LiAs5O12 in P2_1/m
functional: r²SCANh
computed band gap: 4.52 eV